DFT results

1. CuInNbNi [F-43m]: rSCAN E_f -0.1 eV atom⁻¹
2. LiZr3 [P63/mmc]: r²SCAN E_f 0.3 eV atom⁻¹